First-principles data

compound & system & functional & remark & E$_{m}$ into a neighbouring V_Zr [eV] \\
\hline
B on Zr's site in amorphous Ru50Zr50 & mean over sites & RPBE on r²SCAN geometries & not checked against measurements; a learned potential made the glass; only 1 site gave a value; sites were chosen for an easy hop of the host's atom & 0.45 \\